Simulation summary

At the PBE0-D3(BJ)//ωB97X-D3(BJ) level, O-atom loss on electron ionization of gaseous MoOFCl (products: MoFCl⁺ + O + 2 e⁻) (remark: not checked against measurements) shows a thermochemical threshold energy at 0 K of 15.25 eV. According to LAK + defect scattering theory, the Cd(Nb) defect in Nb (Im-3m) has a residual resistivity in the dilute limit of 4.78 μΩ cm per at.%. At the r2SCAN level, an O atom (bonded to 2 In, 1 Ga and 1 Zn; 2.57 Å from the defect) at an O vacancy holding one H (charge +1; as H on metal; the missing O was bonded to 1 In, 1 Ga and 2 Zn; nearest metals Zn at 1.7 Å, Zn at 1.9 Å, Ga at 2.2 Å, In at 2.5 Å and Zn at 3.1 Å) in amorphous InGaZnO4 of low density (4.75 g/cm³) (remark: not checked against measurements; a learned potential made the glass; without the cell's charged background, about 0.2 eV higher per unit of positive charge; with the core hole its sign may differ) shows an initial-state O 1s binding-energy shift (relative to its element's mean in the defect-free film) of -0.15 eV and an initial-state O 1s binding-energy shift (relative to the same atom without the defect) of 0.10 eV. At the HSE06 on r²SCAN+rVV10 geometries level, Ge in place of Al at the 180° domain wall on (10-10) in wurtzite AlN (the zigzag inversion boundary IDB*, charge +1, one defect per 93 Å² of wall) (remark: not checked against measurements; uncorrected for its images' field, which can attract the wall) shows a binding energy to the wall (positive if they attract) of 0.018 eV and a size of its energy difference between the two domains of 0.000 eV.